Simulation summary

In4P3As in No. 6, V_{In}⁰ (site 8 of 8), 32-atom cell, from the pure elements | PBEsol | ΔE_f: 3.54 eV
AgRbC2 in No. 123, (110) slab, 9.5 Å film | HSE06 | surface energy per unit area: 0.13 J/m²